First-principles data

We ran DFT (PBEsol) on rhombohedral LaGaO3 (-0.75% biaxial strain in the (0001) plane) and found that its strain normal to the (0001) plane is 0.528 %.